DFT results

| compound | symmetry | functional | result |
|---|---|---|---|
| monoclinic (ClF2)(AsF6) | No. 15 | r2SCAN+rVV10 | band-gap shift per unit pressure -51.9 meV/GPa; calculated bandgap volume deformation potential αV 0.75 eV; calculated logarithmic volume derivative of the minimum direct bandgap 0.85 eV; modulus of hydrostatic compression 14.4 GPa |
| monoclinic Ba3P2Se8 | No. 14 | r2SCAN+rVV10 | volume 29.2 A^3/atom |